Simulation summary

| Crystal | Functional | Remark | Dissociation energy at 0 K [eV] |
|---|---|---|---|
| gas-phase dissociation InH3(NHMe2)⁺ (in loosely held pieces) → InH3⁺ (as loosely held pieces) + HNMe2 | ωB97M-V//ωB97X-D3(BJ) | not checked against measurements | 3.03 |